Relaxed structures from a DFT study of these cases:
- the reaction CaCl2* + TMEDA(g) → CaCl2(TMEDA)* (TMEDA = tetramethylethylenediamine) at a top Ca atom (originally bonded to 5 O) on bare CaO(100)
- the reaction CaCl2(TMEDA)* + 2 H* (on O) → Ca vacancy holding 2 H + CaCl2(TMEDA)(g) (TMEDA = tetramethylethylenediamine) at a top Ca atom (originally bonded to 5 O) on bare CaO(100)
- the reaction Ca* + 2 HCl(g) + TMEDA(g) → Ca vacancy holding 2 H + CaCl2(TMEDA)(g) (TMEDA = tetramethylethylenediamine) at a top Ca atom (originally bonded to 5 O) on bare CaO(100)
- the etch reaction CaO(s) + 2 HCl(g) + TMEDA(g) → CaCl2(TMEDA)(g) + H2O(g) (TMEDA = tetramethylethylenediamine) of bulk CaO (Fm-3m)
- a top Ca atom (originally bonded to 5 O) carrying 2 Cl (the surface has 2 H on its O atoms) on bare CaO(100)
- a top Ca atom (originally bonded to 5 O) carrying 2 Cl and 1 TMEDA (the surface has 2 H on its O atoms; TMEDA = tetramethylethylenediamine) on bare CaO(100)

They can include metastable forms and reference structures, such as a clean host or a free molecule. Learned potentials proposed many of the starting structures, and made any amorphous part.

A slab (C6Ca48Cl2H18N2O48), relaxed in r2SCAN+rVV10 with the first 24 atoms held:
124
Lattice="12.1866 0 0 4.6871 11.2492 0 0 0 27.5" pbc="T T F"
O 0 0.001 6.023
Ca 9.844 0.47 6
O 7.499 0.938 6.024
Ca 5.157 1.407 6
O 2.812 1.876 6.024
Ca 12.656 2.345 6
O 10.311 2.813 6.023
Ca 7.969 3.282 6
O 5.623 3.75 6.023
Ca 3.282 4.218 6.001
O 13.123 4.688 6.023
Ca 10.781 5.157 6.001
O 8.436 5.625 6.024
Ca 6.093 6.094 6
O 3.749 6.563 6.024
Ca 13.593 7.032 6
O 11.249 7.5 6.023
Ca 8.906 7.969 6
O 6.562 8.437 6.024
Ca 4.219 8.906 6.001
O 14.061 9.375 6.024
Ca 11.718 9.844 6
O 9.374 10.313 6.023
Ca 7.031 10.781 6
O 9.844 0.465 8.336
O 12.659 2.342 8.337
Ca 8.444 5.615 8.342
O 4.221 8.901 8.35
O 7.034 10.777 8.349
Ca 0.001 -0.001 8.355
Ca 7.506 0.955 8.373
O 5.161 1.412 8.352
Ca 2.82 1.88 8.357
Ca 10.302 2.828 8.37
O 7.964 3.274 8.355
Ca 5.64 3.755 8.371
O 3.283 4.219 8.36
Ca 13.106 4.689 8.373
O 10.789 5.158 8.355
O 6.078 6.099 8.353
Ca 3.749 6.556 8.366
O 13.586 7.029 8.353
Ca 11.239 7.488 8.371
O 8.907 7.985 8.353
Ca 6.564 8.434 8.361
Ca 14.055 9.37 8.357
O 11.717 9.842 8.36
Ca 9.38 10.311 8.366
O 8.424 5.645 10.602
Ca 9.839 0.46 10.71
Ca 5.182 1.422 10.736
Ca 12.666 2.345 10.711
Ca 6.149 6.087 10.747
Ca 13.569 7.013 10.736
Ca 8.891 7.915 10.747
Ca 4.21 8.9 10.74
Ca 7.039 10.787 10.74
O 4.696 11.237 10.749
O 7.506 0.958 10.791
O 2.836 1.877 10.753
O 10.311 2.814 10.764
O 5.642 3.761 10.811
Ca 3.279 4.223 10.762
O 13.102 4.69 10.792
O 3.744 6.557 10.784
O 11.233 7.488 10.811
O 6.567 8.43 10.81
O 14.051 9.354 10.753
Ca 11.715 9.846 10.76
O 9.383 10.316 10.784
Ca 8 3.361 10.853
Ca 10.695 5.158 10.855
O 9.857 0.406 12.995
O 12.71 2.307 12.994
Ca 12.179 0.013 13.12
O 5.174 1.432 13.095
Ca 2.796 1.882 13.101
Ca 10.415 2.657 13.103
Ca 5.62 3.683 13.132
O 3.273 4.213 13.107
O 5.883 6.078 13.092
Ca 3.615 6.57 13.111
O 13.563 7.025 13.095
Ca 11.314 7.478 13.129
O 9.002 8.157 13.09
Ca 6.48 8.562 13.145
O 4.212 8.905 13.083
Ca 14.063 9.393 13.099
O 11.727 9.848 13.109
Ca 9.419 10.44 13.111
O 7.035 10.787 13.083
Ca 7.561 0.935 13.155
Ca 13.101 4.63 13.161
O 7.985 3.25 13.287
O 10.8 5.13 13.287
H 6.445 6.158 13.877
H 8.718 7.672 13.88
Ca 9.021 4.739 14.724
Cl 7.45 7.116 15.452
Cl 10.502 2.56 15.774
H 5.712 3.588 16.02
H 12.08 6.141 16.206
H 5.947 5.311 16.433
H 7.341 1.983 16.523
H 10.415 7.826 16.568
H 11.788 4.466 16.72
C 6.104 4.287 16.766
N 7.531 4.024 16.961
C 11.628 5.511 16.977
N 10.189 5.791 17.046
C 7.659 2.617 17.353
C 10.036 7.207 17.385
H 8.992 7.465 17.531
H 8.692 2.367 17.572
H 5.53 4.118 17.692
H 12.125 5.738 17.934
H 7.647 5.896 17.866
H 9.988 3.951 17.993
C 8.053 4.897 18.031
C 9.575 4.955 18.096
H 7.025 2.399 18.228
H 10.603 7.453 18.297
H 7.674 4.55 19.008
H 9.868 5.333 19.09

A slab (C6Ca48Cl2H18N2O48), relaxed in r2SCAN+rVV10 with the first 24 atoms held:
124
Lattice="12.1866 0 0 4.6871 11.2492 0 0 0 27.5" pbc="T T F"
O 0 0.001 6.023
Ca 9.844 0.47 6
O 7.499 0.938 6.024
Ca 5.157 1.407 6
O 2.812 1.876 6.024
Ca 12.656 2.345 6
O 10.311 2.813 6.023
Ca 7.969 3.282 6
O 5.623 3.75 6.023
Ca 3.282 4.218 6.001
O 13.123 4.688 6.023
Ca 10.781 5.157 6.001
O 8.436 5.625 6.024
Ca 6.093 6.094 6
O 3.749 6.563 6.024
Ca 13.593 7.032 6
O 11.249 7.5 6.023
Ca 8.906 7.969 6
O 6.562 8.437 6.024
Ca 4.219 8.906 6.001
O 14.061 9.375 6.024
Ca 11.718 9.844 6
O 9.374 10.313 6.023
Ca 7.031 10.781 6
O 5.159 1.406 8.348
Ca 5.633 3.729 8.348
O 3.276 4.222 8.342
O 6.078 6.097 8.298
Ca 3.724 6.569 8.338
O 7.033 10.783 8.344
Ca -0.001 0.001 8.367
O 9.847 0.472 8.357
Ca 7.506 0.948 8.378
Ca 2.811 1.873 8.362
O 12.65 2.345 8.356
Ca 10.301 2.818 8.381
O 7.969 3.28 8.351
Ca 13.11 4.685 8.375
O 10.782 5.156 8.384
Ca 8.446 5.626 8.353
O 13.59 7.029 8.355
Ca 11.245 7.499 8.382
O 8.915 7.972 8.351
Ca 6.581 8.452 8.352
O 4.221 8.902 8.351
Ca 14.061 9.377 8.37
O 11.725 9.84 8.362
Ca 9.384 10.303 8.373
Ca 6.031 6.097 10.566
Ca 5.175 1.417 10.749
Ca 3.293 4.209 10.729
O 8.417 5.642 10.682
Ca 7.049 10.777 10.736
Ca 9.842 0.475 10.755
O 7.51 0.946 10.789
O 2.816 1.867 10.757
Ca 12.644 2.342 10.766
O 10.31 2.832 10.821
Ca 7.971 3.343 10.834
O 5.619 3.765 10.754
O 13.094 4.689 10.799
Ca 10.728 5.163 10.801
O 3.771 6.554 10.78
Ca 13.591 7.024 10.771
O 11.26 7.475 10.827
Ca 8.921 7.921 10.83
O 6.573 8.435 10.753
Ca 4.233 8.897 10.759
O 14.073 9.371 10.773
Ca 11.724 9.842 10.768
O 9.391 10.313 10.771
O 4.695 11.241 10.776
H 7.411 5.944 12.153
O 6.653 6.049 12.796
O 3.283 4.205 13.012
O 9.875 0.423 13.086
O 5.171 1.419 13.083
Ca 2.827 1.858 13.106
O 12.676 2.337 13.089
Ca 13.247 4.644 13.114
O 13.671 7.017 13.087
Ca 6.654 8.459 13.103
O 4.286 8.848 13.097
Ca 14.101 9.379 13.109
O 11.76 9.869 13.112
Ca 9.401 10.34 13.114
O 7.057 10.772 13.077
Ca 4.729 11.219 13.124
Ca 7.504 0.941 13.152
Ca 10.301 2.659 13.236
O 7.968 3.283 13.164
Ca 5.617 3.711 13.178
Ca 3.727 6.551 13.198
O 8.988 8.046 13.171
O 10.82 5.195 13.281
Ca 11.29 7.601 13.256
H 10.863 4.929 14.22
Ca 8.386 5.397 14.153
Cl 5.376 5.433 15.394
H 13.783 6.222 15.447
H 7.685 8.894 15.355
H 9.846 8.427 15.574
H 13.568 8.517 15.677
Cl 9.974 3.698 15.818
H 12.447 5.125 15.948
N 11.984 7.175 15.919
H 6.405 7.756 15.934
H 11.999 9.286 15.994
C 12.941 6.084 16.128
C 7.362 8.231 16.163
C 12.639 8.44 16.248
N 8.387 7.205 16.367
C 9.674 7.903 16.521
H 10.501 5.926 16.629
C 10.83 6.951 16.8
H 7.234 8.854 17.062
H 13.32 6.066 17.161
H 12.902 8.492 17.317
H 9.588 8.664 17.315
H 7.054 6.028 17.465
C 8.051 6.451 17.582
H 8.754 5.632 17.73
H 11.147 7.014 17.854
H 8.064 7.105 18.469

A slab (C6Ca48Cl2H18N2O48), relaxed in r2SCAN+rVV10 with the first 24 atoms held:
124
Lattice="12.1866 0 0 4.6871 11.2492 0 0 0 27.5" pbc="T T F"
O 0 0.001 6.023
Ca 9.844 0.47 6
O 7.499 0.938 6.024
Ca 5.157 1.407 6
O 2.812 1.876 6.024
Ca 12.656 2.345 6
O 10.311 2.813 6.023
Ca 7.969 3.282 6
O 5.623 3.75 6.023
Ca 3.282 4.218 6.001
O 13.123 4.688 6.023
Ca 10.781 5.157 6.001
O 8.436 5.625 6.024
Ca 6.093 6.094 6
O 3.749 6.563 6.024
Ca 13.593 7.032 6
O 11.249 7.5 6.023
Ca 8.906 7.969 6
O 6.562 8.437 6.024
Ca 4.219 8.906 6.001
O 14.061 9.375 6.024
Ca 11.718 9.844 6
O 9.374 10.313 6.023
Ca 7.031 10.781 6
O 9.847 0.468 8.348
O 12.657 2.342 8.348
Ca 8.449 5.611 8.349
O 6.079 6.1 8.322
Ca 3.735 6.556 8.35
O 13.589 7.028 8.35
O 8.91 7.982 8.348
Ca 6.564 8.446 8.347
O 4.221 8.903 8.348
O 7.036 10.78 8.348
Ca 12.185 0.006 8.361
Ca 7.51 0.949 8.381
O 5.161 1.406 8.351
Ca 2.816 1.88 8.361
Ca 10.303 2.83 8.383
O 7.967 3.278 8.353
Ca 5.636 3.739 8.362
O 3.279 4.218 8.353
Ca 13.101 4.685 8.382
O 10.78 5.16 8.359
Ca 11.25 7.485 8.374
Ca 14.055 9.376 8.363
O 11.719 9.838 8.363
Ca 9.389 10.318 8.362
Ca 6.097 6.084 10.638
Ca 9.84 0.48 10.743
Ca 12.654 2.352 10.739
O 8.39 5.674 10.66
Ca 13.577 7.007 10.743
Ca 8.912 7.941 10.701
Ca 4.211 8.903 10.728
Ca 7.047 10.793 10.734
O 7.51 0.934 10.795
Ca 5.191 1.423 10.752
O 2.828 1.867 10.764
O 10.318 2.816 10.791
O 5.634 3.762 10.787
Ca 3.291 4.205 10.759
O 13.1 4.684 10.8
O 3.764 6.555 10.765
O 11.241 7.486 10.826
O 6.572 8.442 10.774
O 14.067 9.362 10.762
Ca 11.726 9.824 10.779
O 9.385 10.296 10.786
O 4.702 11.236 10.767
Ca 7.983 3.347 10.853
Ca 10.686 5.17 10.892
H 7.033 5.836 12.781
O 9.882 0.408 13.05
O 12.705 2.308 13.05
O 6.146 6.144 13.026
Ca 0.011 0 13.116
O 5.163 1.368 13.079
Ca 2.814 1.864 13.117
O 3.277 4.213 13.076
Ca 3.719 6.529 13.091
O 13.666 7.014 13.054
H 8.966 7.055 13.105
Ca 6.509 8.524 13.084
O 4.251 8.866 13.088
Ca 14.099 9.377 13.097
O 11.733 9.815 13.135
Ca 9.429 10.378 13.105
O 7.065 10.748 13.092
Ca 7.552 0.923 13.174
Ca 10.404 2.7 13.196
O 7.984 3.217 13.162
Ca 13.129 4.638 13.153
O 8.92 8.022 13.152
Ca 5.596 3.644 13.262
O 10.713 5.178 13.262
Ca 11.419 7.45 13.28
Ca 8.681 4.741 14.635
H 14.022 6.132 15.395
H 7.671 8.316 15.411
H 9.901 8.042 15.537
Cl 6.156 4.347 15.823
H 12.721 4.964 15.819
H 13.668 8.447 15.802
N 12.178 6.985 15.906
Cl 10.196 3.005 15.958
C 13.179 5.929 16.058
H 6.533 7.108 16.107
H 12.051 9.077 16.161
C 7.445 7.683 16.274
H 10.746 5.593 16.411
C 12.743 8.256 16.353
N 8.565 6.762 16.474
C 9.817 7.528 16.502
C 11.014 6.61 16.711
H 13.55 5.861 17.092
H 7.304 8.345 17.142
H 9.77 8.308 17.28
H 12.993 8.239 17.426
H 7.394 5.591 17.757
C 8.374 6.062 17.756
H 11.287 6.562 17.778
H 9.124 5.281 17.878
H 8.448 6.769 18.597

A slab (C6Ca48Cl2H18N2O48), relaxed in r2SCAN+rVV10 with the first 24 atoms held:
124
Lattice="12.1866 0 0 4.6871 11.2492 0 0 0 27.5" pbc="T T F"
O 0 0.001 6.023
Ca 9.844 0.47 6
O 7.499 0.938 6.024
Ca 5.157 1.407 6
O 2.812 1.876 6.024
Ca 12.656 2.345 6
O 10.311 2.813 6.023
Ca 7.969 3.282 6
O 5.623 3.75 6.023
Ca 3.282 4.218 6.001
O 13.123 4.688 6.023
Ca 10.781 5.157 6.001
O 8.436 5.625 6.024
Ca 6.093 6.094 6
O 3.749 6.563 6.024
Ca 13.593 7.032 6
O 11.249 7.5 6.023
Ca 8.906 7.969 6
O 6.562 8.437 6.024
Ca 4.219 8.906 6.001
O 14.061 9.375 6.024
Ca 11.718 9.844 6
O 9.374 10.313 6.023
Ca 7.031 10.781 6
O 9.845 0.466 8.349
O 12.654 2.339 8.348
O 3.282 4.222 8.346
O 10.783 5.156 8.347
Ca 8.451 5.614 8.341
O 6.081 6.101 8.338
O 7.034 10.78 8.347
Ca 12.183 0.001 8.364
Ca 7.508 0.945 8.378
O 5.16 1.414 8.355
Ca 2.812 1.879 8.362
Ca 10.303 2.823 8.378
O 7.962 3.276 8.351
Ca 5.634 3.744 8.362
Ca 13.103 4.683 8.374
Ca 3.736 6.559 8.353
O 13.595 7.028 8.354
Ca 11.251 7.488 8.373
O 8.91 7.985 8.354
Ca 6.566 8.45 8.354
O 4.22 8.898 8.352
Ca 14.056 9.376 8.365
O 11.719 9.839 8.359
Ca 9.387 10.32 8.364
O 8.427 5.655 10.628
Ca 9.839 0.475 10.749
Ca 12.641 2.343 10.744
Ca 6.09 6.101 10.65
Ca 13.573 7.011 10.75
Ca 8.927 7.954 10.721
Ca 4.207 8.892 10.749
Ca 7.04 10.79 10.739
O 7.502 0.936 10.787
Ca 5.18 1.43 10.75
O 2.821 1.865 10.757
O 10.309 2.803 10.787
Ca 7.988 3.323 10.833
O 5.633 3.788 10.805
Ca 3.276 4.216 10.75
O 13.094 4.683 10.777
Ca 10.71 5.155 10.848
O 3.788 6.549 10.811
O 11.245 7.49 10.802
O 6.567 8.443 10.781
O 14.063 9.358 10.768
Ca 11.723 9.829 10.777
O 9.385 10.316 10.78
O 4.694 11.232 10.77
H 7.729 5.927 12.127
O 7.103 6.166 12.881
O 3.233 4.194 13.019
O 9.875 0.401 13.062
O 5.16 1.423 13.093
Ca 2.799 1.887 13.11
O 12.676 2.301 13.067
O 7.942 3.192 13.147
Ca 13.092 4.627 13.127
O 13.619 7.016 13.064
Ca 6.506 8.519 13.112
O 4.252 8.84 13.094
Ca 14.071 9.379 13.108
O 11.731 9.833 13.126
Ca 9.42 10.416 13.109
O 7.046 10.754 13.091
Ca 4.692 11.242 13.119
Ca 7.543 0.924 13.169
Ca 10.367 2.692 13.24
Ca 5.616 3.687 13.197
O 10.726 5.143 13.188
Ca 3.604 6.524 13.206
H 8.522 7.32 13.231
O 9.031 8.146 13.16
Ca 11.353 7.448 13.259
Ca 8.652 5.011 14.265
Cl 5.242 5.537 15.284
H 7.837 8.763 15.335
H 13.868 5.881 15.398
H 10.006 8.244 15.621
H 12.444 4.816 15.726
H 13.698 8.192 15.777
Cl 9.831 3.175 15.936
N 12.084 6.873 15.884
H 6.522 7.652 15.887
C 12.981 5.725 16.016
C 7.497 8.085 16.124
H 12.151 8.96 16.187
N 8.479 7.012 16.286
C 12.771 8.077 16.346
H 10.532 5.611 16.389
C 9.792 7.632 16.505
C 10.894 6.597 16.694
H 7.398 8.681 17.045
H 13.318 5.585 17.055
H 7.082 5.822 17.293
H 13.038 8.014 17.413
H 9.741 8.32 17.366
C 8.09 6.202 17.452
H 8.765 5.355 17.572
H 11.169 6.509 17.759
H 8.103 6.808 18.372

A slab (C6Ca48Cl2H18N2O48), relaxed in r2SCAN+rVV10 with the first 24 atoms held:
124
Lattice="12.1866 0 0 4.6871 11.2492 0 0 0 27.5" pbc="T T F"
O 0 0.001 6.023
Ca 9.844 0.47 6
O 7.499 0.938 6.024
Ca 5.157 1.407 6
O 2.812 1.876 6.024
Ca 12.656 2.345 6
O 10.311 2.813 6.023
Ca 7.969 3.282 6
O 5.623 3.75 6.023
Ca 3.282 4.218 6.001
O 13.123 4.688 6.023
Ca 10.781 5.157 6.001
O 8.436 5.625 6.024
Ca 6.093 6.094 6
O 3.749 6.563 6.024
Ca 13.593 7.032 6
O 11.249 7.5 6.023
Ca 8.906 7.969 6
O 6.562 8.437 6.024
Ca 4.219 8.906 6.001
O 14.061 9.375 6.024
Ca 11.718 9.844 6
O 9.374 10.313 6.023
Ca 7.031 10.781 6
O 9.844 0.463 8.335
O 12.66 2.341 8.345
O 7.966 3.276 8.349
Ca 8.444 5.611 8.347
O 8.907 7.989 8.341
O 4.219 8.901 8.348
O 7.035 10.779 8.349
Ca 12.187 0.004 8.358
Ca 7.505 0.954 8.372
O 5.16 1.412 8.356
Ca 2.819 1.886 8.362
Ca 10.307 2.825 8.372
Ca 5.636 3.755 8.376
O 3.284 4.219 8.359
Ca 13.109 4.684 8.379
O 10.786 5.156 8.354
O 6.083 6.1 8.359
Ca 3.749 6.551 8.369
O 13.587 7.027 8.352
Ca 11.247 7.483 8.365
Ca 6.555 8.435 8.356
Ca 14.053 9.368 8.356
O 11.714 9.839 8.357
Ca 9.382 10.324 8.357
O 8.433 5.676 10.63
Ca 9.833 0.46 10.711
Ca 12.666 2.359 10.737
Ca 13.569 6.998 10.74
Ca 8.897 7.948 10.673
Ca 4.198 8.897 10.731
Ca 7.038 10.8 10.73
O 7.502 0.934 10.782
Ca 5.189 1.431 10.755
O 2.83 1.874 10.767
O 10.322 2.801 10.767
Ca 7.992 3.346 10.834
O 5.641 3.768 10.815
Ca 3.286 4.221 10.78
O 13.105 4.686 10.793
Ca 6.15 6.076 10.763
O 3.748 6.561 10.789
O 11.222 7.488 10.807
O 6.565 8.442 10.796
O 14.048 9.349 10.75
Ca 11.719 9.848 10.755
O 9.376 10.306 10.784
O 4.7 11.235 10.753
Ca 10.705 5.143 10.858
O 9.863 0.382 12.99
H 8.688 7.069 13.017
O 5.163 1.391 13.101
Ca 2.806 1.88 13.114
O 12.691 2.291 13.057
Ca 10.403 2.631 13.122
O 7.973 3.208 13.124
O 3.305 4.216 13.1
O 5.993 6.232 13.102
Ca 3.626 6.564 13.118
O 13.56 7.035 13.087
Ca 11.316 7.471 13.113
O 8.878 8.011 13.141
Ca 6.472 8.56 13.093
O 4.205 8.9 13.083
Ca 14.057 9.381 13.097
O 11.688 9.807 13.11
Ca 9.406 10.395 13.101
O 7.05 10.771 13.091
Ca 16.863 11.241 13.102
Ca 7.561 0.929 13.187
Ca 5.637 3.67 13.222
Ca 13.111 4.642 13.255
O 10.752 5.117 13.259
H 6.201 6.005 14.028
Ca 8.865 4.699 14.547
H 11.759 6.501 15.463
H 2.846 3.328 15.588
H 9.714 7.825 15.551
Cl 9.741 2.453 15.803
H 1.213 2.613 15.792
Cl 6.407 4.974 15.795
H 3.222 5.544 15.816
N 13.494 4.705 15.887
H 14.083 6.724 15.985
C 1.901 3.388 16.136
H 11.587 3.989 16.301
C 14.444 5.741 16.292
C 11.522 6.128 16.465
C 9.47 7.351 16.506
C 12.238 4.795 16.646
N 10.059 6.014 16.576
H 8.383 7.27 16.576
H 2.111 3.23 17.205
H 11.892 6.874 17.189
H 9.827 8 17.321
H 2.423 5.741 17.381
H 12.441 4.62 17.717
H 10.029 4.37 17.893
H 8.585 5.375 17.915
C 9.673 5.397 17.851
H 10.071 5.966 18.706

A slab (C6Ca48Cl2H18N2O48), relaxed in r2SCAN+rVV10 with the first 24 atoms held:
124
Lattice="12.1866 0 0 4.6871 11.2492 0 0 0 27.5" pbc="T T F"
O 0 0.001 6.023
Ca 9.844 0.47 6
O 7.499 0.938 6.024
Ca 5.157 1.407 6
O 2.812 1.876 6.024
Ca 12.656 2.345 6
O 10.311 2.813 6.023
Ca 7.969 3.282 6
O 5.623 3.75 6.023
Ca 3.282 4.218 6.001
O 13.123 4.688 6.023
Ca 10.781 5.157 6.001
O 8.436 5.625 6.024
Ca 6.093 6.094 6
O 3.749 6.563 6.024
Ca 13.593 7.032 6
O 11.249 7.5 6.023
Ca 8.906 7.969 6
O 6.562 8.437 6.024
Ca 4.219 8.906 6.001
O 14.061 9.375 6.024
Ca 11.718 9.844 6
O 9.374 10.313 6.023
Ca 7.031 10.781 6
O 5.153 1.405 8.342
O 7.968 3.276 8.348
O 3.274 4.217 8.345
Ca 8.433 5.615 8.347
O 6.09 6.094 8.347
O 8.915 7.984 8.337
O 7.028 10.775 8.349
Ca 12.184 0.003 8.363
O 9.844 0.472 8.353
Ca 7.503 0.953 8.372
Ca 2.806 1.876 8.36
O 12.647 2.345 8.353
Ca 10.299 2.824 8.377
Ca 5.636 3.757 8.368
Ca 13.114 4.687 8.37
O 10.79 5.16 8.365
Ca 3.764 6.554 8.372
O 13.594 7.031 8.356
Ca 11.259 7.493 8.364
Ca 6.558 8.423 8.36
O 4.22 8.904 8.351
Ca 14.062 9.375 8.362
O 11.719 9.84 8.355
Ca 9.377 10.319 8.35
O 8.469 5.668 10.64
Ca 9.828 0.483 10.747
Ca 5.162 1.412 10.724
Ca 3.289 4.214 10.725
Ca 8.918 7.95 10.669
Ca 4.218 8.888 10.735
Ca 7.025 10.774 10.737
O 7.496 0.938 10.777
O 2.799 1.861 10.76
Ca 12.633 2.351 10.756
O 10.299 2.833 10.813
Ca 7.967 3.349 10.834
O 5.611 3.742 10.766
O 13.1 4.692 10.791
Ca 10.721 5.175 10.791
Ca 6.17 6.056 10.826
O 3.77 6.553 10.783
Ca 13.599 7.02 10.757
O 11.251 7.497 10.821
O 6.577 8.427 10.782
O 14.065 9.373 10.765
Ca 11.722 9.845 10.752
O 9.371 10.293 10.764
O 4.684 11.242 10.77
H 8.798 7.06 12.942
O 5.107 1.343 13.042
O 3.242 4.189 13.032
O 9.843 0.44 13.08
Ca 2.779 1.84 13.112
O 12.648 2.33 13.078
O 7.893 3.22 13.129
Ca 13.219 4.641 13.117
Ca 3.777 6.528 13.138
O 13.644 7.037 13.088
O 8.937 8 13.123
Ca 6.48 8.429 13.099
O 4.224 8.897 13.086
Ca 14.108 9.392 13.093
O 11.706 9.853 13.1
Ca 9.372 10.372 13.077
O 7.034 10.737 13.093
Ca 4.689 11.245 13.114
Ca 7.474 0.935 13.15
Ca 10.27 2.698 13.215
Ca 5.484 3.638 13.173
O 10.871 5.242 13.197
O 6.129 6.105 13.169
Ca 11.406 7.588 13.235
H 10.667 5.026 14.125
Ca 7.807 5.068 14.409
H 13.609 6.678 15.52
H 9.421 8.405 15.494
H 7.188 8.746 15.454
Cl 9.962 3.766 15.757
H 13.112 9.006 15.795
Cl 5.786 4.069 15.873
H 6.062 7.408 15.896
N 11.711 7.451 15.94
H 12.383 5.464 15.988
H 11.458 9.543 16.086
C 12.771 6.466 16.187
C 6.942 7.982 16.199
C 12.191 8.775 16.335
N 8.087 7.088 16.378
H 10.323 6.028 16.503
C 9.306 7.911 16.464
C 10.542 7.067 16.746
H 6.704 8.529 17.124
H 13.11 6.488 17.234
H 9.174 8.693 17.231
H 12.412 8.817 17.413
H 6.93 5.809 17.571
C 7.885 6.33 17.623
H 8.666 5.581 17.742
H 10.803 7.101 17.817
H 7.889 7.004 18.495

A slab (C6Ca48Cl2H18N2O48), relaxed in r2SCAN+rVV10 with the first 24 atoms held:
124
Lattice="12.1866 0 0 4.6871 11.2492 0 0 0 27.5" pbc="T T F"
O 0 0.001 6.023
Ca 9.844 0.47 6
O 7.499 0.938 6.024
Ca 5.157 1.407 6
O 2.812 1.876 6.024
Ca 12.656 2.345 6
O 10.311 2.813 6.023
Ca 7.969 3.282 6
O 5.623 3.75 6.023
Ca 3.282 4.218 6.001
O 13.123 4.688 6.023
Ca 10.781 5.157 6.001
O 8.436 5.625 6.024
Ca 6.093 6.094 6
O 3.749 6.563 6.024
Ca 13.593 7.032 6
O 11.249 7.5 6.023
Ca 8.906 7.969 6
O 6.562 8.437 6.024
Ca 4.219 8.906 6.001
O 14.061 9.375 6.024
Ca 11.718 9.844 6
O 9.374 10.313 6.023
Ca 7.031 10.781 6
O 9.845 0.47 8.34
O 5.153 1.402 8.348
O 12.657 2.343 8.343
O 7.965 3.287 8.332
O 3.282 4.221 8.341
O 10.778 5.163 8.342
O 13.593 7.034 8.348
O 11.713 9.841 8.345
Ca 12.185 0.006 8.363
Ca 7.504 0.938 8.359
Ca 2.806 1.879 8.361
Ca 10.315 2.82 8.362
Ca 5.624 3.751 8.361
Ca 13.118 4.688 8.364
Ca 8.445 5.622 8.368
O 6.096 6.098 8.373
Ca 3.748 6.56 8.367
Ca 11.247 7.497 8.369
O 8.901 7.968 8.378
Ca 6.563 8.437 8.37
O 4.225 8.902 8.351
Ca 14.06 9.378 8.361
Ca 9.376 10.306 8.366
O 7.033 10.774 8.352
Ca 9.844 0.495 10.739
O 7.495 0.931 10.749
Ca 5.165 1.407 10.721
Ca 7.99 3.297 10.738
Ca 3.267 4.221 10.746
Ca 13.569 7.024 10.742
Ca 4.21 8.905 10.742
Ca 7.03 10.787 10.745
O 2.814 1.869 10.759
Ca 12.636 2.368 10.757
O 10.316 2.814 10.752
O 5.613 3.758 10.758
O 13.134 4.693 10.755
Ca 10.775 5.154 10.783
O 8.428 5.642 10.796
Ca 6.123 6.084 10.756
O 3.765 6.562 10.787
O 11.232 7.514 10.79
Ca 8.908 7.932 10.773
O 6.572 8.422 10.822
O 14.066 9.378 10.751
Ca 11.72 9.837 10.754
O 9.368 10.296 10.793
O 4.691 11.247 10.766
O 7.892 3.256 12.974
O 10.824 5.196 13.046
Ca 12.16 0.04 13.113
O 9.853 0.463 13.063
Ca 7.543 0.96 13.115
O 5.147 1.394 13.073
Ca 2.781 1.883 13.099
O 12.658 2.328 13.083
Ca 5.598 3.633 13.085
O 3.305 4.206 13.065
Ca 3.634 6.56 13.112
O 13.611 7.07 13.057
O 4.204 8.904 13.077
Ca 14.07 9.412 13.085
O 11.726 9.864 13.074
Ca 9.419 10.419 13.112
O 7.04 10.792 13.082
Ca 13.126 4.674 13.212
O 6.038 6.016 13.152
Ca 11.346 7.477 13.225
O 8.95 7.993 13.199
Ca 6.455 8.594 13.182
Ca 10.33 2.784 13.26
Ca 8.588 5.361 13.447
H 6.21 6.259 14.085
H 8.714 7.902 14.141
H 13.043 7.429 15.316
H 11.737 9.575 15.395
Cl 7.095 7.37 15.596
H 2.365 3.101 15.715
Cl 9.458 3.731 15.698
H 3.57 5.088 15.743
H 12.771 3.1 15.835
N 13.675 4.998 15.773
H 11.607 5.202 15.867
H 14.954 6.671 15.893
N 11.102 7.678 16.068
H 10.115 9.521 16.112
C 1.5 3.59 16.171
C 2.734 5.623 16.202
C 12.469 7.153 16.211
C 11.136 9.135 16.196
C 12.483 5.635 16.362
H 10.071 6.078 17.003
C 10.235 7.147 17.13
H 9.266 7.636 17.075
H 12.962 7.625 17.08
H 11.53 9.449 17.176
H 1.579 3.477 17.263
H 2.866 5.593 17.295
H 12.405 5.367 17.428
H 10.677 7.339 18.122

A molecule (C6CaCl2H16N2), relaxed in r2SCAN+rVV10:
27
C6CaCl2H16N2
Ca 0.15 -0.642 -1.918
Cl -1.418 -2.618 -1.954
Cl 1.794 0.989 -2.918
N 1.193 -0.902 0.318
C 2.658 -0.81 0.239
C 0.815 -2.185 0.928
C 0.667 0.232 1.1
C -0.826 0.438 0.912
N -1.182 0.857 -0.456
C -2.624 0.669 -0.669
C -0.832 2.266 -0.685
H 3.044 -1.655 -0.331
H 2.94 0.109 -0.274
H 3.112 -0.832 1.24
H 1.214 -2.265 1.949
H -0.267 -2.299 0.948
H 1.212 -3.002 0.327
H 0.879 0.086 2.17
H 1.21 1.125 0.786
H -1.361 -0.491 1.12
H -1.181 1.182 1.642
H -2.886 0.989 -1.678
H -3.212 1.262 0.044
H -2.875 -0.386 -0.568
H 0.241 2.419 -0.583
H -1.367 2.921 0.016
H -1.099 2.543 -1.704
